First-principles data

Crystal; Space group; Case; Method; E_f [eV atom⁻¹]
monoclinic NaHf5Ti2Si7Te7; Cc; -; r2SCAN meta-GGA; -0.77
orthorhombic Pd5Tl3; Pmma; -; revTPSS; -0.22
tetragonal LuNi4As2; P4_2/mnm; -; r2SCAN meta-GGA; -0.62
ZnGeO3 ilmenite; -; -; r2SCAN meta-GGA; -1.75
monoclinic ScWN3; C2/c; -; MS2; -0.94
RbYSeS; R3m; -; HSE06+D3; -2.11
orthorhombic Ba3Cu2ScInO5Te2; Cmce; -; HSE06 hybrid DFT; -2.10
hexagonal CsNb3Sn5; P6/mmm; -; r2SCAN meta-GGA; -0.10
monoclinic InNbO4; P2/c; -; r²SCANh; -2.52
rhombohedral MgFe7Sc15InS32; R3m; -; r2SCAN meta-GGA; -1.67
Cu3ScTe3; Imm2; -; r²SCAN+rVV10; -0.46
monoclinic La2CoAlO6; P2_1/c; without spin polarization; r2SCAN meta-GGA; -3.08
rhombohedral Ir3Sb2Te6; R-3; -; r2SCAN meta-GGA; -0.30
tetragonal MgGaAlO4; P4_122; -; r2SCAN meta-GGA; -2.85
monoclinic Sr2Bi2HfTa2O12; Pc; -; r²SCAN+rVV10; -2.93
tetragonal BaBeS2; I-42d; -; HSEsol; -1.66